According to revTPSS, B2 ScRu has a magnetic moment of 0.00 μ_B/atom.
According to r2SCAN, intermetallic Mn3Ga2Al2 (I4/mmm) has a magnetic moment of 0.49 μ_B/atom.
At the r²SCAN+rVV10 level, CdSnAsP (I2_12_12_1) shows a magnetic moment of 0.00 μ_B/atom.
At the r2SCAN level, scandium bismuth telluride (Sc2BiTe) (R-3m) shows a magnetic moment of 0.00 μ_B/atom.
According to r²SCAN+U, BaCrP2O7 (P-1) has a magnetic moment of 0.00 μ_B/atom.
At the HSE06 level, AgCuCdSnS4 (I-4) shows a magnetic moment of 0.00 μ_B/atom.
According to r2SCAN, palladium silver telluride (Pd6Ag3Te) (P2_1/m) has a magnetic moment of 0.00 μ_B/atom.
According to r2SCAN, BaAu2O4 (I41/a) has a magnetic moment of 0.00 μ_B/atom.
According to r2SCAN, zirconium tin silicide (Zr4SnSi3) (P2_1/m) has a magnetic moment of 0.00 μ_B/atom.
At the r²SCAN+rVV10 level, cesium erbium cadmium telluride (CsErCdTe3) (Cmcm) (remark: 4f moments left out) shows a magnetic moment of 0.00 μ_B/atom.
According to r2SCAN, intermetallic Li2Ga7 (Cm) has a magnetic moment of 0.00 μ_B/atom.
According to r²SCAN+rVV10, Au3TiTe4 (P-43m) has a magnetic moment of 0.00 μ_B/atom.
According to r²SCAN+rVV10, chalcopyrite CuInSe2 (I-42d) has a magnetic moment of 0.00 μ_B/atom.
According to r2SCAN, intermetallic NbRh2 (Cmmm) has a magnetic moment of 0.00 μ_B/atom.
At the r²SCAN+rVV10 level, cesium arsenide (Cs4As3) (Cmcm) shows a magnetic moment of 0.00 μ_B/atom.
At the r2SCAN level, intermetallic Nb9Mo7 (Pm-3m) shows a magnetic moment of 0.00 μ_B/atom.
According to r2SCAN, intermetallic VTcAl (P-3m1) has a magnetic moment of 0.00 μ_B/atom.
According to r2SCAN, Al2GeO5 (Pnnm) has a magnetic moment of 0.00 μ_B/atom.
According to HSE06, lithium niobium oxide (Li5NbO5) (P-1) has a magnetic moment of 0.00 μ_B/atom.
According to HSE06+D3, bismuth telluride (Bi10Te3) (R-3m) has a magnetic moment of 0.00 μ_B/atom.
At the r²SCAN+rVV10 level, Zn8Te7Se (P-42m) shows a magnetic moment of 0.00 μ_B/atom.
At the r2SCAN level, Y2AsTe (R-3m) shows a magnetic moment of 0.00 μ_B/atom.
According to r2SCAN, intermetallic Zr6RhBi2 (P-62m) has a magnetic moment of 0.00 μ_B/atom.
At the r²SCAN+U level, Fe2V4O13 (P21/c) shows a magnetic moment of 0.00 μ_B/atom.